γ-MoC (P-6m2), at 6 GPa / RPBE / lowest ω$_{opt}$(Γ) (< 0 if imaginary) 535.7 cm-1
AgAu2N (P4/mmm), -1% biaxial strain in the (001) plane / GGA-PBEsol / lowest ω$_{opt}$(Γ) (< 0 if imaginary) -38.72 cm-1